Simulation summary

## monoclinic ZrO2 (P21/c), vacancy of O next to interstitial H, charge -2, spin 1/2, on the O site with 4 Zr at a mean 2.21 Å, about C1 symmetry, nucleus: Zr with 1 H at 2.07 Å and 6 O at 2.07 to 2.31 Å, 3.27 Å from the atom with the most spin
PBEsol on HSE06 geometries results
remark: not checked against measurements
e²qQ/h (⁹¹Zr): 24.9 MHz